Computed values

At the PBEsol level, chalcopyrite magnesium germanium phosphide (biaxially strained by +2% in the (001) plane) shows a photon energy at which the absorption coefficient reaches 10 μm⁻¹ of 2.088 eV, a R at 589 nm of 40.62 %, a refractive index at 589 nm of 4.450, a 589 nm extinction coefficient of 0.523, a refractive index at 193 nm of 1.397 and a 193 nm extinction coefficient of 2.546.